formula & system & method & remark & result \\
\hline
Al-doped monoclinic Hf0.25Zr0.75O2 (P21/c) with Al on 6.25% of cation sites and charge-compensating vacancies on 1.56% of O sites & zero stress, one Zr23Hf7Al2O63 special quasirandom structure (SQS) & r²SCAN+rVV10 & - & effective coordination number of Al 5.2; mean bond length of Al 1.921 Å; effective coordination number of Zr 6.5; mean bond length of Zr 2.130 Å; effective coordination number of Hf 6.7; mean bond length of Hf 2.127 Å \\
NaCl-type Al0.75Sc0.25N with hafnium substituting for 4.17% of the cations and carbon for 4.17% of the anions & zero stress, one Al34Sc12Hf2C2N46 special quasirandom structure (SQS) & r²SCAN+rVV10 & - & effective coordination number of Al 5.8; mean bond length of Al 2.067 Å; effective coordination number of Sc 5.9; mean bond length of Sc 2.166 Å; effective coordination number of Hf 5.9; mean bond length of Hf 2.150 Å \\
Ca/Ti co-substituted AlN in the layered hexagonal phase, kept flat, with cation-site fractions of 16.7% and 16.7%, respectively & epitaxial constraint: wurtzite-phase (0001), biaxial strain -2%, single quasirandom configuration, Al32Ca8Ti8N48 & r²SCAN+rVV10 & - & effective coordination number of Al 3.3; mean bond length of Al 1.809 Å; effective coordination number of Ca 4.4; mean bond length of Ca 2.171 Å; effective coordination number of Ti 3.6; mean bond length of Ti 1.876 Å \\
Ga/Lu co-substituted AlN in the layered hexagonal phase, kept flat, with cation-site fractions of 12.5% and 12.5%, respectively & zero stress, one Al36Ga6Lu6N48 special quasirandom structure (SQS) & r²SCAN+rVV10 & - & effective coordination number of Al 4.5; mean bond length of Al 1.957 Å; effective coordination number of Lu 4.8; mean bond length of Lu 2.166 Å; effective coordination number of Ga 4.6; mean bond length of Ga 2.017 Å \\
Fe-substituted wurtzite AlN (25% cation-site substitution) & zero stress, one Al36Fe12N48 special quasirandom structure (SQS) & r²SCAN+rVV10 & an electronic state is unsure & effective coordination number of Al 4.0; mean bond length of Al 1.891 Å; effective coordination number of Fe 4.0; mean bond length of Fe 1.968 Å; effective coordination number of N 4.0; mean bond length of N 1.908 Å \\
Li-Ta codoped zincblende AlN with 4.17% and 4.17% of the cations replaced, respectively & zero stress, one Al44Li2Ta2N48 special quasirandom structure (SQS) & r²SCAN+rVV10 & - & effective coordination number of Al 3.9; mean bond length of Al 1.890 Å; effective coordination number of Ta 4.0; mean bond length of Ta 1.936 Å; effective coordination number of Li 3.7; mean bond length of Li 2.015 Å \\
(In, Lu)-codoped AlN in the rocksalt structure (8.33% and 8.33% of cation sites, respectively) & zero stress, one Al40In4Lu4N48 special quasirandom structure (SQS) & r²SCAN+rVV10 & - & effective coordination number of Al 5.8; mean bond length of Al 2.051 Å; effective coordination number of Lu 5.9; mean bond length of Lu 2.212 Å; effective coordination number of In 5.8; mean bond length of In 2.190 Å \\
Sr/Sn co-substituted AlN in the layered hexagonal phase, kept flat, with cation-site fractions of 8.33% and 8.33%, respectively & zero stress, one Al40Sr4Sn4N48 special quasirandom structure (SQS) & r²SCAN+rVV10 & - & effective coordination number of Al 4.2; mean bond length of Al 1.954 Å; effective coordination number of Sr 4.9; mean bond length of Sr 2.326 Å; effective coordination number of Sn 4.8; mean bond length of Sn 2.097 Å \\
zinc blende AlN with Ca on 25% of the cation sites and Sn on 25% of the cation sites & stress-free, one quasi-random Al24Ca12Sn12N48 cell & r²SCAN+rVV10 & - & effective coordination number of Al 3.8; mean bond length of Al 1.914 Å; effective coordination number of Sn 3.9; mean bond length of Sn 2.075 Å; effective coordination number of Ca 3.9; mean bond length of Ca 2.276 Å \\
rock salt AlN with As on 8.33% of the anion sites & Al48N44As4 periodic cell, no epitaxial constraint, relaxed lattice & r²SCAN+rVV10 & - & effective coordination number of Al 5.0; mean bond length of Al 2.009 Å; effective coordination number of N 5.3; mean bond length of N 2.006 Å; effective coordination number of As 5.9; mean bond length of As 2.425 Å \\